Calculated properties

[r2SCAN+rVV10] Fd-3m ZrMo₂(100) deposited on Fm-3m BaSe(100): closest atomic contact across the interface = 2.61 Å, interface dipole (ID) = 1.32 eV
[r²SCAN] VP on 6H-SiC(000-1): interface energy = 1.29 J/m^2
[r2SCAN with HSE06 band edges] IrSi/Si(111), with segregated B (remark: this method failed its lab check): n-type Schottky barrier height = 0.93 eV, p-type Schottky barrier height = 0.19 eV
[r2SCAN+rVV10] Cmcm La3TaO7(100) on I4/mmm BaO2(001): work of separation (WoS) = 0.64 J/m^2, closest atomic contact across the interface = 2.42 Å, interface dipole (ID) = -1.43 eV
[r²SCAN] interfacial Al occupying Ge or Si lattice sites in the SiO₂/Si₀.₅Ge₀.₅(001) heterostructure, 1.62×10¹⁴ atoms/cm² (remark: energies inside the insulator are largely the cost of charging the slab; an idealized interface; this method failed its lab check): energy at the Ge site in bulk Si₀.₅Ge₀.₅ relative to the main interface site = 1.01 eV, energy at the Si site in bulk Si₀.₅Ge₀.₅ relative to the main interface site = 0.97 eV, E(Si site, 6th atomic layer of Si₀.₅Ge₀.₅) − E(main interface site) = 0.94 eV, relative energy ΔE at the substitutional Si site in the third atomic layer of Si₀.₅Ge₀.₅ (main interface site taken as zero) = 0.85 eV, total energy with the impurity replacing Si in the first atomic layer of Si₀.₅Ge₀.₅ minus that with it at the main interface site = 0.00 eV, energy at the Si site in bulk SiO₂ relative to the main interface site = 2.05 eV
[r²SCAN] PdTi on amorphous Al2O3 (remark: a learned potential made the glass): work function Φ of the detached electrode = 3.762 eV, unrelaxed W_sep = 2.314 J/m^2
[r2SCAN+rVV10 with HSE06 band edges] P2₁/m HfSe₃(001)/P4/nmm CaHCl(001) stack: valence band offset (HfSe₃ relative to CaHCl) = 1.51 eV, conduction band offset (HfSe₃ relative to CaHCl) = -2.59 eV
[r²SCAN] PdAs₂/ZnO(0001): interface energy = 1.40 J/m^2